| formula | system | functional | remark | adsorption energy (negative values indicate binding) [eV] |
|---|---|---|---|---|
| MoO2F2 on F-precovered Mo(110) (10.7 F/nm²) | surface cell area 1.12 nm² | RPBE//rev-vdW-DF2 | the same calculation in rev-vdW-DF2 missed its lab check on clean surfaces; the layer rearranges into a higher form than its reference, and a lower one may exist; the layer has a lower arrangement that the search missed | -1.30 |